Simulation summary

RbUO3Cl (space group P21/m), +3% uniaxial strain along [100] / PET-OMat-S (machine-learned potential) / strain energy per atom: 2.293 meV per atom / applied uniaxial stress (σ > 0 for tension): 1.056 GPa